Rb2Ba3Cu2Sb2S10 (space group P-1), As substituting for S (next to 1 Sb), 1 in 20 by r2SCAN meta-GGA → net spin moment of the cell 1 μB, largest spin moment on one atom 0.400 μB
CaCuO2 (space group Cmcm), Se substituting for O (3-fold site), 1 in 16 by HSE12s (remark: doubtful: the cell isn't fully relaxed) → density of states within about 0.4 eV of the Fermi level 0.014 states/eV per atom